Simulation summary

SrY2TiN4 in Cmcm by r2SCAN => electrons per atom (filled shells, Y 4d) 1.5, band centre from the valence band top (filled shells, Y 4d) -1.97 eV, electrons per atom (filled shells, Ti 3d) 2.3, band centre from the valence band top (filled shells, Ti 3d) -2.49 eV, electrons per atom (filled shells, N 2p) 4.3, band centre from the valence band top (filled shells, N 2p) -1.83 eV
NbPdAuZn in P4mm by r2SCAN (remark: metallic, and in good metals electrons carry most of the heat) => bulk over shear modulus 2.81, longitudinal sound speed 4.54 km/s, transverse sound speed 2.23 km/s, mean sound speed 2.51 km/s, Debye temperature 298 K, minimum lattice thermal conductivity 0.80 W/(m K)
LaPd4Ga8 in I4/mmm by r2SCAN => resistivity times mean free path along worst axis 23.4 ×10⁻¹⁶ Ω m²
LaRh₂SnP in P4/nmm, no. 129 by r2SCAN => absorption of a small sphere in water (400 to 700 nm) 17 μm²/μm³, absorption of a small sphere in water (700 to 1350 nm) 6.8 μm²/μm³
Mo3Zn2N in P4132 by r2SCAN => mean Bader charge (Mo) 0.61 e, mean Bader charge (Zn) -0.15 e, mean Bader charge (N) -1.54 e
Zr₄TiTe₈ in R3̄m, no. 166 by r2SCAN+rVV10 => largest spin moment within a sphere 1.20 μB
Nd2BiO2 in I4/mmm by r2SCAN => electrons per atom (filled shells, Nd 5d) 1.4, band centre from the Fermi level (filled shells, Nd 5d) -4.11 eV, electrons per atom (filled shells, Bi 6s) 1.8, band centre from the Fermi level (filled shells, Bi 6s) -10.41 eV, electrons per atom (filled shells, Bi 6p) 3.8, band centre from the Fermi level (filled shells, Bi 6p) -1.73 eV
SrTaRuAs₂ in I4̄m2, no. 119 by r2SCAN => unscreened plasma energy of free electrons 2.81 eV, least unscreened plasma energy over polarisations 1.20 eV, lowest plasmon 16.72 eV, sunlight absorbed by an opaque piece 55 %, daylight through a 10 nm film 36 %, width of hyperbolic range 0.00 eV
MgUB₂O₇ in Pbcm, no. 57 by r2SCAN => electrons per atom (filled shells, U 6d) 1.6, band centre from the valence band top (filled shells, U 6d) -3.19 eV, electrons per atom (filled shells, U 5f) 2.5, band centre from the valence band top (filled shells, U 5f) -1.68 eV, electrons per atom (filled shells, B 2p) 1.0, band centre from the valence band top (filled shells, B 2p) -4.11 eV
Mg₃Cu₈Zn in R3m, no. 160 by r2SCAN => reflectance (450 nm) 63 %, reflectance (550 nm) 75 %, reflectance (633 nm) 75 %, reflectance (650 nm) 76 %
Rb₃Ce₂ZrS₆ in C2/m, no. 12 by r2SCAN+rVV10 => electrons per atom (filled shells, S 3p) 4.8, band centre from the Fermi level (filled shells, S 3p) -3.96 eV
K₃Mg₂VF₉ in P3̄m1, no. 164 by HSE06 => sizes of the largest moments within atomic spheres (V) 2.27 μB